{"formula": "a free-standing (100) film of 6 cation layers cut from polar orthorhombic (Pca21) HfO2", "case": "polar axis c, with 2 NH3 taken up on each face per 25 Å² cell", "xc": "PBEsol on r2SCAN+rVV10 geometries", "remark": "not checked against measurements; it may have no barrier to the lower form; only metastable", "surface energy γ (mean of both faces, relative to the crystal and free NH3 at 0 K) [J/m2]": 0.47, "relative energy ΔE taking the bulk m-phase (P21/c) and isolated NH3 at 0 K as zero [meV per cation]": 184.2, "average adsorption energy E_ads per NH3 molecule, referenced to the clean slab (negative if favourable) [eV]": -0.915}
{"formula": "unsupported (110) nanosheet comprising 8 cationic layers of orthorhombic Pca21-ZrO2", "case": "c-axis polarization, substitution of 2 F for one O on both sides of the slab (3 per side, cell area 37 Å²)", "xc": "one-shot HSE06 on r2SCAN+rVV10 orbitals and geometries", "remark": "not checked against measurements; it may have no barrier to the lower form; only metastable", "surface energy γ (mean of both faces, relative to the crystal and free HF and H2O at 0 K) [J/m2]": -0.82, "formation energy relative to bulk monoclinic P21/c and gas-phase HF and H2O at 0 K [meV per cation]": -174.2, "energy of the exchange reaction between the bare film and HF, evolving H2O, per O replaced by 2 F (negative if exothermic) [eV]": -1.815, "ionisation potential shift relative to the clean slab (measured from the bulk valence band maximum, averaged over the two faces) [eV]": 3.47}
{"formula": "unsupported (-101) nanosheet comprising 8 cationic layers of m-Hf0.5Zr0.5O2 (P21/c)", "case": "alternating Hf/Zr planes, 1 extra O in peroxide form per face per 35 Å² cell", "xc": "r2SCAN+rVV10", "remark": "not checked against measurements", "surface energy γ (mean of both faces, relative to the crystal and free O2 at 0 K) [J/m2]": 1.80, "relative energy ΔE taking the bulk m-phase (P21/c) and isolated O2 at 0 K as zero [meV per cation]": 491.6, "reaction energy per O added to the bare film as a peroxide from O2 (negative if favourable) [eV]": 0.158, "size of the vacuum-level shift from one face to the other [eV]": 1.17, "ionisation potential shift relative to the clean slab (measured from the bulk valence band maximum, averaged over the two faces) [eV]": 0.99}